| compound | space group | method | result |
|---|---|---|---|
| murdochite-type Ni₆MnO₈ | - | r2SCAN+U shifted to the HSE06 gap | long-wavelength refractive index 2.23; ion-clamped dielectric constant 4.97; n at 589 nm 2.32; Abbe value 19; direct optical absorption onset E_onset at 1 μm⁻¹ 3.70 eV; calculated absorption onset relative to the band gap 0.29 eV |
| Cu₁₅InAl₄ | P4/mmm, tetragonal | r2SCAN | Cu 3d PDOS per atom integrated over occupied states 9.7; DOS-weighted average of E − EF over occupied Cu 3d states -3.46 eV; In 5s PDOS per atom integrated over occupied states 1.3; DOS-weighted average of E − EF over occupied In 5s states -6.59 eV; In 5p PDOS per atom integrated over occupied states 2.7; DOS-weighted average of E − EF over occupied In 5p states -4.00 eV |
| KGaBr₄ | R3c, rhombohedral | r2SCAN+rVV10 | band gap pressure coefficient -66.6 meV/GPa; calculated band gap volume deformation potential 0.74 eV; calculated direct-gap volume deformation potential aV 0.74 eV; B 11.1 GPa |
| MgPd₅Zn₄ | P4/mmm, tetragonal | r2SCAN | Pd 4d PDOS at EF (states/eV/Pd atom) 0.11; Zn 3d PDOS at EF (states/eV/Zn atom) 0.006 |